vdW-DF-C09 gives Pt3TeSSe4 in Cm (remark: doubtful: it includes the strain energy of another functional's geometry) an energy of mixing from Pt3S2Se4 and Pt3Te2Se4 in the C2/m structure of 6.454 meV/atom.